Computed values

[phonons alone in r2SCAN, at 300 K] As2Co2Cs [I4/mmm]: electron λ_mfp (300 K, r2SCAN) = 12.1 nm
[r2SCAN+rVV10] BS [C2/m]: atomic volume = 14 Å³/atom